{"formula": "WC-type WN", "xc": "LDA", "density of states within about 0.2 eV of the Fermi level [states/eV per atom]": 0.490, "mean Fermi velocity [10⁵ m/s]": 7.344}